First-principles data

| crystal | space group | system | functional | remark | result |
|---|---|---|---|---|---|
| RhTaBaO₆(112̄0) surface | P312 | 7.9 Å film | HISS | - | CBM depth below vacuum 5.4 eV |
| NiPd₂Sc₃(101̄0) surface | P3̄m1 | 7.9 Å film | SG4 | - | work function φ 3.2 eV |
| Mg3Zn2 | Immm | (100) surface, 8.8 Å film | HSE06 | doubtful | density of states within about 0.2 eV of the Fermi energy 0.412 states/eV per atom |
| cubic In₂O₃ | - | germanium on the indium site (site 1 of 2), 1 in 16 | vdW-DF2 | doubtful: it includes the strain energy of another functional's geometry | energy of substitution 0.9 eV |